* HI adsorbed on Al-terminated γ-TiAl(110): rev-vdW-DF2 I-H bond length of the adsorbed species 1.66 Å